Computed values

Formula	Space group	Functional	Remark	Enthalpy of mixing ΔH_mix from the Fm-3m end members Ba₂CrNbO₆ and Sr₂CrNbO₆ [meV per atom]
BaSrCrNbO₆	F-43m	DFT-r2SCAN	not the ground state; doubtful: the cell and its end members may not have kept one structure	6.416